We ran r2SCAN+U (on a learned potential's structures, which DFT didn't relax again where its forces were small, with any size correction from that potential's own relaxations) on V₄Mn₃Ni₃O₁₆ [C2, monoclinic] and found that its interstitial Cu migration barrier along the lowest-energy path is 0.83 eV.

We ran the study of adsorption in HSE06+D4 (starting from r2SCAN's structures) on ordered Ga₀.₅Al₀.₅ (001) [P4/nmm, tetragonal] and found that its energy of adsorption of chlorine from D4-corrected HSE06 is -0.66 eV.